DFT results

crystal & symmetry & case & method & DOS within ~0.4 eV of E_F [states/eV per atom] \\
\hline
Mg3Cu8Zn & Cm & Ag substituting for Cu (site 3 of 4), 1 in 24 & LDA & 0.357 \\
La3Ir2 & R-3 & La-site Hf (Hf(La)) (14-fold site), 1 out of 18 & HSE12s & 0.670 \\
cubic BaMoO3 & - & Mo-site Ag (Ag(Mo)), 1 out of 8 & PBEsol & 0.416 \\
AgCu3Zn4 & P4/mmm & neutral Ag-on-Cu antisite (site 2 of 3), 32-atom cell & PBEsol & 0.250 \\